First-principles data

formula, space group, system, theory, result, measured
PbSn4Se5, I4/mmm, "(110) surface, 12.0 Å film", r2SCAN+rVV10, ionization potential 4.12 eV, -
Li2N2O3S3, C2, -, LDA, formation energy -0.68 eV/atom, -
Ga3Pt2, -, "(0001)-oriented film, thickness ≈ 10 Å, Ge substituted for the outermost Ga", PBE, work function 4.40 eV, -
In2NP, P3m1, "neutral missing nitrogen atom (VN), 36 atoms per supercell, pure elements as reference", PBEsol, formation energy 0.50 eV, -
AsGaInN, -, "(11-20)-oriented film, thickness ≈ 7 Å, indices referred to the ordered cell, Sb substituted for the outermost As", HSE06, theoretical band gap 0.46 eV, -
rock-salt zirconium nitride, -, -, PBE, formation energy -1.74 eV/atom, "formation enthalpy -365.3 kJ/mol (fcc metal lattice, 298 K)"
ClCsI2Ti, P4/mmm, -, RPBE, theoretical band gap 0.00 eV, -
NiAs-type CuSn, P6_3/mmc, -, LDA, formation energy -0.07 eV/atom, -